Calculated properties

rhombohedral Rh2PtNiAl4 (space group R-3m) was studied in DFT (LDA), where its atomic volume equals 13 Å3/atom.
Within DFT-PBEsol, tetragonal LaPdAgGa2 (space group I-4m2) is found to have a bulk elastic modulus of 96 GPa.